First-principles data

Within r2SCAN, CeAuIn in No. 189 is found to have a plasma frequency ω<sub>p</sub> of 2.62 eV, an rms electron group velocity at E<sub>F</sub> of 3.70 ×10⁵ m/s, a ρλ of 27.9 ×10⁻¹⁶ Ω m², a smallest principal plasma frequency of 1.97 eV, a largest principal value of ω<sub>p</sub> of 3.59 eV and a resistivity–mean free path product along the best axis of 15.4 ×10⁻¹⁶ Ω m².
Sn<sub>6</sub>TeSe<sub>3</sub>S<sub>2</sub> in No. 12 was studied in r2SCAN+rVV10, where its plasma frequency ω<sub>p</sub> equals 1.12 eV, its rms electron group velocity at E<sub>F</sub> equals 5.25 ×10⁵ m/s, its ρλ equals 215 ×10⁻¹⁶ Ω m², its smallest principal plasma frequency equals 0.93 eV, its largest principal value of ω<sub>p</sub> equals 1.23 eV and its resistivity–mean free path product along the best axis equals 174 ×10⁻¹⁶ Ω m².